First-principles data

amorphous In-Ga-Zn oxide (In:Ga:Zn = 1:1:4), O atom (bonded to 2 Ga and 2 Zn; to 2 Ga and 1 Zn without the defect; 3.03 Å from the defect) at interstitial H (charge -1; as H on metal; nearest metals Zn at 1.6 Å, Zn at 1.9 Å, Zn at 2.6 Å, Zn at 2.8 Å and Zn at 2.9 Å) by LAK on r²SCAN geometries (remark: such values missed their lab check; a learned potential made the glass; usually not the lowest form at this charge; includes a lasting rearrangement of the glass) => ¹⁷O C_Q 5.37 MHz